Simulation summary

We ran HSE12 on Ti2S [P63/mmc] and found that its min. optical phonon freq. at Γ (imag. as negative) is 130.5 cm⁻¹.
We ran EAM (force field) on CuMoTi2 [Fm-3m] and found that its min. optical phonon freq. at Γ (imag. as negative) is 193.3 cm⁻¹.
When PtLaGe3 [I4mm] (+3% [001] uniaxial strain) is calculated with MACE-MPA-0 (machine-learned potential), the min. optical phonon freq. at Γ (imag. as negative) is 69.03 cm⁻¹.
When Ba3FeBi2O9 [P-3m1] (+6.75% shear strain between [11-20] and [1-100]) is calculated with r2SCAN, the min. optical phonon freq. at Γ (imag. as negative) is 62.21 cm⁻¹.
When Cs2KInBr4 [P2/m] (at 1.5 GPa) is calculated with PBEsol, the min. optical phonon freq. at Γ (imag. as negative) is 17.13 cm⁻¹, the average electronic part of the relative permittivity is 3.444 and the mean long-wavelength refractive index is 1.856.
When Sn3Pb3S2Se4 [C2] (+1% biaxial strain in the (010) plane, other dimensions held) is calculated with PET-OMat-S (machine-learned potential), the min. optical phonon freq. at Γ (imag. as negative) is -40.69 cm⁻¹.
We ran PBEsol on Pb2Ru [I4/mcm] (under 4.5 GPa) and found that its min. optical phonon freq. at Γ (imag. as negative) is 57.01 cm⁻¹.
When InAlCl6 [C2] (+1% biaxial strain in the (001) plane, other dimensions held) is calculated with HSE06+D3, the min. optical phonon freq. at Γ (imag. as negative) is 83.85 cm⁻¹.
When Cd4YSr [I-4m2] (in the SrYGa4 lattice) is calculated with SevenNet-0 (machine-learned potential), the min. optical phonon freq. at Γ (imag. as negative) is -82.89 cm⁻¹.
We ran PET-OMat-S+D3(BJ) (machine-learned potential) on RuLaBa2O6 [R-3] (+2% [0001] uniaxial strain) (remark: not the ground state) and found that its min. optical phonon freq. at Γ (imag. as negative) is -46.83 cm⁻¹.
We ran SevenNet-l3i5 (machine-learned potential) on Mo4VNb [Cmmm] and found that its min. optical phonon freq. at Γ (imag. as negative) is 103.5 cm⁻¹.
When ZnHgCdS3 [Cm] is calculated with r2SCAN, the min. optical phonon freq. at Γ (imag. as negative) is 33.12 cm⁻¹, the average lattice thermal conductivity at room temperature is 2.246 W/m·K and the directionally averaged lattice thermal conductivity at room temperature without isotope scattering is 2.274 W/m·K.
When Ru2LuB2 [I4/mmm] is calculated with PBEsol, the min. optical phonon freq. at Γ (imag. as negative) is 102.9 cm⁻¹.
We ran PBEsol on AuIr2Cr3Zr6 [Cmmm] and found that its min. optical phonon freq. at Γ (imag. as negative) is 67.23 cm⁻¹.
When RhLi [P-6m2] is calculated with HSE06, the min. optical phonon freq. at Γ (imag. as negative) is 179.4 cm⁻¹.
When La2Pd2PBiO2 [P4mm] (under 2.5 GPa) is calculated with PET-OMAD-S (machine-learned potential), the min. optical phonon freq. at Γ (imag. as negative) is -57.65 cm⁻¹.